rhombohedral SrBa₈Sb₆ [R-3] (evaluated at temperature T = 600 K) was studied in r2SCAN+rVV10, where its force from third-order IFCs as % of that from second-order IFCs at classical thermal displacements equals 28, its 4ph percentage of the scattering rate of heat-carrying modes equals 21 and its coherence contribution to lattice thermal conductivity in percent equals 32.

Within r2SCAN+SOC, holes in AlAsO3 [R-3] is found to have a Seebeck coefficient α for a doping density of 1e+18/cm³ at 600 K of 630 uV/K, a Seebeck coefficient α for a doping density of 1e+19/cm³ at 600 K of 433 uV/K, a Seebeck coefficient α for a doping density of 1e+20/cm³ at 600 K of 243 uV/K and a Seebeck coefficient α for a doping density of 1e+21/cm³ at 600 K of 94 uV/K.

Within r²SCAN, orthorhombic GaZrHf [Fmmm] is found to have a root-mean-square displacement of hafnium atoms along a at 298 K of 0.073 Å, an rms displacement of Hf along the b axis at 298 K of 0.068 Å, a u_rms,∥c(Hf, 298 K) of 0.075 Å, a root-mean-square displacement of zirconium atoms along a at 298 K of 0.075 Å, an rms displacement of Zr along the b axis at 298 K of 0.077 Å and a u_rms,∥c(Zr, 298 K) of 0.068 Å.

Within r²SCAN, monoclinic SnGeO₃ [C2/c] (evaluated at temperature T = 300 K) is found to have a lattice thermal conductivity along the a axis within a single 100 nm grain of 2.5 W m-1 K-1, a grain-interior phonon thermal conductivity parallel to b at 100 nm grain size of 1.5 W m-1 K-1 and a c-axis lattice thermal conductivity of a single 100 nm grain of 2.8 W m-1 K-1.

Within r2SCAN+SOC, hole-type charge carriers in cubic HfSrO₃ [Pm-3m] is found to have a maximum PF/τ at 300 K of 34 ×10¹⁰ W/(m K² s), a maximum PF/τ at 600 K of 72 ×10¹⁰ W/(m K² s) and a maximum PF/τ at 900 K of 100 ×10¹⁰ W/(m K² s).

Within r2SCAN+SOC, hole-type charge carriers in trigonal Y₂CF₂ [P-3m1] (remark: The undoped crystal's own electrons and holes change the coefficient by 10 μV/K or more up to 10¹⁸ per cm³ at 900 K, and the second set's often at heavier doping and lower temperature too. Those values hang on the gap, and on giving electrons and holes the same relaxation time. r2SCAN usually makes a gap too narrow. HSE06 gives these bands a gap of 1.94 eV) is found to have a Seebeck coefficient α for a doping density of 1e+18/cm³ at 300 K of 737 uV/K, a Seebeck coefficient α for a doping density of 1e+19/cm³ at 300 K of 539 uV/K, a Seebeck coefficient α for a doping density of 1e+20/cm³ at 300 K of 342 uV/K and a Seebeck coefficient α for a doping density of 1e+21/cm³ at 300 K of 154 uV/K.

LaGe5 [Immm] was studied in r²SCAN, where its vibrational contribution to the free energy at 50 K equals 21 meV atom⁻¹, its vibrational contribution to the free energy at 100 K equals 15 meV atom⁻¹, its vibrational contribution to the free energy at 200 K equals -10 meV atom⁻¹, its vibrational contribution to the free energy at 298 K equals -48 meV atom⁻¹, its vibrational contribution to the free energy at 600 K equals -206 meV atom⁻¹ and its vibrational contribution to the free energy at 1000 K equals -476 meV atom⁻¹.

Within r2SCAN+rVV10, hexagonal SnNaN [P6₃mc] is found to have a calculated energy gap of 1.51 eV.